| crystal | system | theory | remark | result |
|---|---|---|---|---|
| Si dangling bond back-bonded to two Si atoms and one O atom near the interface of the HfO2/nitrided SiO2/Si(001) stack | in the silicon layer, 0.4 Å away from interface 4 with SiO2, bottom (001) face | TASK | one site in one model; one charge is only metastable; the same calculation in HSE06 failed its lab check | ε(+1/0) − E_VBM, Si -0.15 eV |
| gas-phase dissociative ionization e⁻ + PEt2 → PEt⁺ + C2H5 + 2 e⁻ | - | B2GP-PLYP-D3(BJ)//ωB97X-D3(BJ) | not checked against measurements | 0 K thermochemical limit for the reaction 10.85 eV |
| brookite (TiO2)_8 containing 6 substitutional Hf at Ti positions | single quasirandom configuration, fully relaxed at zero pressure | HSE06 on r2SCAN+rVV10 geometries | the same calculation in r2SCAN+rVV10 missed its lab check; these methods wrongly put other TiO2 phases below rutile; the brookite cell's phonons weren't tested | total energy with respect to the rutile phase -23.8 meV per formula unit |
| gas-phase dissociation SiMe2I⁻ → SiMeI + CH3⁻ | - | ωB97M-V//ωB97X-D3(BJ) | not checked against measurements | dissociation energy D_0 4.17 eV |
| α-quartz SiO2 | silicon-site platinum (Pt_Si), charge +1, spin 1/2, about C2 symmetry, nucleus: Si with 4 O at 1.59 to 1.68 Å, 3.13 Å from the atom with the most spin, mean of 2 alike | DD-PBE0 on HSE06 geometries | the ground state is unsure | site spin magnetisation (Voronoi-cell integration) 0.001 electrons |
| Si(NH2)2F-NHSiH3 + HF reaction in water (Si–N bond breaking, silicon nitride cluster model) | no further explicit waters, etchant at 1 mol/L, associative path | LC-ωPBE-D3(BJ)/SMD//B3LYP-D4 | this method missed its lab check; the change with temperature is unreliable; probably overstates the barrier, as another protonated group would leave first; ωB97M-V's Si-N barriers are far below those from measured etch rates | log10 of the Eyring rate constant per bond (s⁻¹) at 80 °C and 1 M etchant -5.2 |
| the gas-phase dissociative ionization e⁻ + MoCl3(OtBu) → MoCl3 + OtBu⁺ (rearranged) + 2 e⁻ | - | B2GP-PLYP-D3(BJ)//ωB97X-D3(BJ) | not checked against measurements | 0 K thermochemical limit for the reaction 9.54 eV |
| the reaction Ir(C2H4)2Cp(g) + 9 NH3(g) → Ir(s) + 9 HCN(g) + 31/2 H2(g) | - | CCSD(T) with measured sublimation enthalpies | - | ΔH_rxn(298 K) 14.35 eV |